Calculated properties

Compound	Space group	Functional	Remark	Theoretical Eg (direct) [eV]
LuLi3P2	P-3m1, no. 164	r2SCAN meta-GGA	-	1.66
Pr2CaS4	I-42d, no. 122	HSE06 hybrid DFT	4f levels left out	2.94